Within the study of a defect (r²SCAN, against HSE06's band edges), interstitial F in Lu2Si2O7 (P43212) is found to have a defect's formation energy in mid-gap, under the growth that favours it of 1.43 eV and a mid-gap cost of interstitial F from its element of -1.62 eV.
Ba-site K (K_Ba) in Ba3PtZrSe3S3 (Cc) was studied in the study of a defect (r²SCAN, against HSE06's band edges, with one trapped carrier's self-interaction removed), where its defect's formation energy in mid-gap, under the growth that favours it equals 0.05 eV.
Be on Al's site in InAlS3 (P61) was studied in the study of a defect (r²SCAN, against HSE06's band edges), where its defect's formation energy in mid-gap, under the growth that favours it equals 0.62 eV.
A vacancy on the C sublattice (V_C) in 2H-carborundum (P63mc) was studied in the study of a defect (r²SCAN, against HSE06's band edges), where its defect's formation energy in mid-gap, under the growth that favours it equals 4.16 eV.
Within the study of a defect (r²SCAN, against HSE06's band edges, with one trapped carrier's self-interaction removed), O-site N (N_O) in Cu2GaAlO4 (P-3m1) is found to have a defect's formation energy in mid-gap, under the growth that favours it of 2.91 eV.
An interstitial H atom (H_i) in HgCd4S5 (R3m) was studied in the study of a defect (r²SCAN, against HSE06's band edges), where its defect's formation energy in mid-gap, under the growth that favours it equals 0.71 eV.
P on S's site in RbLiZnS2 (I-4m2) was studied in the study of a defect (r²SCAN+rVV10, against HSE06's band edges), where its defect's formation energy in mid-gap, under the growth that favours it equals 1.02 eV.
An interstitial H atom (H_i) in KMg2BiTe (Pnma) was studied in the study of a defect (r²SCAN, against HSE06's band edges), where its defect's formation energy in mid-gap, under the growth that favours it equals 1.22 eV.
An interstitial H atom (H_i) in Sn2TeI2 (R-3m) was studied in the study of a defect (r²SCAN+rVV10, against HSE06's band edges), where its defect's formation energy in mid-gap, under the growth that favours it equals 1.50 eV.
An interstitial F atom (F_i) in BeGaAlO4 (R-3) was studied in the study of a defect (r²SCAN, against HSE06's band edges, with one trapped carrier's self-interaction removed), where its defect's formation energy in mid-gap, under the growth that favours it equals 1.24 eV and its mid-gap cost of interstitial F from its element equals -1.69 eV.
Interstitial H in KNa5As2 (Immm) was studied in the study of a defect (r²SCAN+rVV10, against HSE06's band edges), where its defect's formation energy in mid-gap, under the growth that favours it equals 0.50 eV.
P on S's site in Zn2Al2S5 (P21) was studied in the study of a defect (r²SCAN, against HSE06's band edges), where its defect's formation energy in mid-gap, under the growth that favours it equals 1.11 eV.
Mg-site Cu (Cu_Mg) in MgZnO2 (Pna21) was studied in the study of a defect (r²SCAN, against HSE06's band edges), where its defect's formation energy in mid-gap, under the growth that favours it equals 0.75 eV.
S-site P (P_S) in Nd3BeAlSe3S4 (P63mc) was studied in the study of a defect (r²SCAN, against HSE06's band edges), where its defect's formation energy in mid-gap, under the growth that favours it equals 1.21 eV.
Within the study of a defect (r²SCAN+rVV10, against HSE06's band edges), an interstitial H atom (H_i) in BeAlGe2AsTe (P3m1) is found to have a defect's formation energy in mid-gap, under the growth that favours it of 1.34 eV.
Zn-site Co (Co_Zn) in zinc orthosilicate-I was studied in the study of a defect (r²SCAN, against HSE06's band edges), where its defect's formation energy in mid-gap, under the growth that favours it equals 0.13 eV.
Within the study of a defect (r²SCAN+rVV10, against HSE06's band edges), Mo-site Ta (Ta_Mo) in Mo2SeS3 (P3m1) is found to have a defect's formation energy in mid-gap, under the growth that favours it of -0.54 eV.
Within the study of a defect (r²SCAN+rVV10, against HSE06's band edges), an interstitial H atom (H_i) in HgBe4Te5 (P-4m2) is found to have a defect's formation energy in mid-gap, under the growth that favours it of 1.10 eV.
An interstitial Cu atom (Cu_i) in YSc2AlO6 (Cmc21) was studied in the study of a defect (r²SCAN, against HSE06's band edges), where its defect's formation energy in mid-gap, under the growth that favours it equals 3.13 eV and its mid-gap cost of interstitial Cu from its element equals 3.13 eV.
Within the study of a defect (r²SCAN, against HSE06's band edges), Au-site Cr (Cr_Au) in Au3ScO6 (R-3m) is found to have a defect's formation energy in mid-gap, under the growth that favours it of 2.76 eV.
Within the study of a defect (r²SCAN+rVV10, against HSE06's band edges, with one trapped carrier's self-interaction removed), Ge-site Ga (Ga_Ge) in orthorhombic germanium disulphide (Fdd2) is found to have a defect's formation energy in mid-gap, under the growth that favours it of 0.35 eV.
An interstitial H atom (H_i) in HgBe2Te3 (Cmc21) was studied in the study of a defect (r²SCAN+rVV10, against HSE06's band edges), where its defect's formation energy in mid-gap, under the growth that favours it equals 1.97 eV.
Interstitial H in TlLaTe2 (R-3m) was studied in the study of a defect (r²SCAN, against HSE06's band edges), where its defect's formation energy in mid-gap, under the growth that favours it equals 1.17 eV.
Within the study of a defect (r²SCAN+rVV10, against HSE06's band edges, with one trapped carrier's self-interaction removed), C-site B (B_C) in GeSi13C14 (P3) is found to have a defect's formation energy in mid-gap, under the growth that favours it of 1.67 eV.